Simulation summary

a learned potential (on structures that it relaxed and DFT didn't) predicts that monoclinic LiCoAsO4 (C2) (ion: Li, by: vacancy, directions: 1) has a Li vacancy migration barrier along the lowest-energy path (machine-learning potential) of 0.62 eV.
a learned potential (on structures that it relaxed and DFT didn't) gives trigonal Li2ZrF6 (ion: Li, by: vacancy, directions: 1) a Li vacancy migration barrier along the lowest-energy path (machine-learning potential) of 0.45 eV.